Calculated properties

Crystal  Symmetry  Case  Theory  Result
SnMgSSe  -  sheet, +0.75% biaxial strain in its plane  PET-OMat-S (machine-learned potential)  strain energy Es 1.142 meV atom⁻¹; mean in-plane stress (σxx + σyy)/2 (negative in compression) 0.675 N/m
Zn4AlGaO7  P63/mmc  -3% biaxial strain in the (0001) plane  PBEsol  strain energy Es 21.08 meV atom⁻¹; mean in-plane stress σ∥ (positive = tensile) -10.40 GPa